First-principles data

With B3LYP-D4/C-PCM, we obtain for the first intermediate in the aqueous cleavage of the Ti-O bond of TiF3-OSi(OH)3 (a cluster model of a silicate of Ti) by HCl (3 further explicit waters, etchant at 1 mol/L, its parts already together, a path on which the metal first binds the new group; at this point: with the bond whole and a new group other than water on the metal) a distance between the central Ti and the leaving O of 1.812 Å, a length of the new Ti-Cl bond of 2.535 Å and a new bond–leaving group bond angle of 89 degrees.